DFT results

Compound & Symmetry & System & Method & Formation enthalpy [eV/atom] \\
\hline
NbMo6Se8 & P1, triclinic & - & PBEsol & -0.54 \\
YTiAl & I4/mmm, tetragonal & - & r2SCAN & -0.28 \\
MoSi2O7 & Cc, monoclinic & - & r2SCAN & -2.60 \\
lutetium sesquitelluride (Lu2Te3) & R-3m, rhombohedral & - & r2SCAN & -1.49 \\
AgIn8Ga7Al16O48 & P2, monoclinic & no spin & HSE06 & -2.30 \\
Ba2InVO6 & Fm-3m, cubic & - & r2SCAN & -2.70 \\
Bi9Sn8Te9 & C2/m, monoclinic & - & r²SCAN+rVV10 & -0.16 \\
BaSr3In2O6Cl2 & P-42_1m, tetragonal & - & r²SCAN+rVV10 & -2.66 \\